Simulation summary

1. O-site N dopant in amorphous InGaZnO (In/Ga/Zn = 1/1/2), site-averaged: HSE06 (relaxed in HSE06) (remark: a learned potential made the glass; not checked against measurements, and a related check on crystals missed) V_O filling energy per ½N2 (charge +2 vacant, -1 occupied, ε_F at the CBM, negative if energy is released) -0.26 eV
2. O-site Cl dopant in amorphous InGaZnO (In/Ga/Zn = 5/1/3), parent site O, CN = 4: Zn (2.10 Å), In (2.10, 2.12, 2.33 Å): HISS (remark: a learned potential made the glass; not checked against measurements; one site in one model; includes a lasting rearrangement of the glass) V_O filling energy per ½Cl2 (charge 0 vacant, +1 occupied, ε_F at the CBM, negative if energy is released) -2.05 eV, V_O filling energy per ½Cl2 (charge +2 vacant, +1 occupied, ε_F at the CBM, negative if energy is released) -2.50 eV